First-principles data

DFT-PBEsol predicts that C7Ge5Ti2 (R3m) (with the lattice vectors of Ti2Si5C7) (remark: without LO-TO splitting) has a highest phonon wavenumber at q = 0 (without LO–TO splitting) of 854 cm⁻¹.
SOGGA11 predicts that AlBN2 (R3m) (+3% biaxial strain parallel to (0001)) has an E_strained − E_unstrained of 24.73 meV atom⁻¹ and a mean in-plane stress (negative in compression) of 15.74 GPa.